First-principles data

Formula, Symmetry, Case, Theory, Remark, Result
beta-Ga₂O₃, "C2/m, No. 12", "complex of a Mg dopant on a Ga site and a C dopant on an O site, charge 0, spin 1/2, on the O site with 3 Ga at a mean 1.91 Å and the Ga site with 6 O at a mean 2.00 Å, about C1 symmetry, nucleus: Ga with 3 O at 1.83 to 1.89 Å and 1 C at 1.93 Å, 1.93 Å from the atom with the most spin", hybrid DFT (HSE06), -, ⁶⁹Ga nuclear quadrupole coupling eQV_zz/h -43.9 MHz; η 0.41; site spin magnetisation (Voronoi-cell integration) 0.015 electrons; l = 0 projected spin population in the atom's PAW sphere -0.005 electrons; d-orbital spin population in the atom's PAW sphere 0.013 electrons
a-InGaZnO₄ (cooling rate 3 K/ps), -, "Zn atom (bonded to 4 O; 3.93 Å from the defect) at an O vacancy holding two H (charge 0; as two H on metals; the missing O was bonded to 2 In and 2 Zn; nearest metals In at 2.0 Å, Zn at 2.0 Å, Zn at 2.2 Å, In at 2.7 Å and Ga at 3.3 Å)", HSE06 on r2SCAN geometries, such values missed their lab check; a learned potential made the glass, C_Q (e²qQ/h) of ⁶⁷Zn 17.5 MHz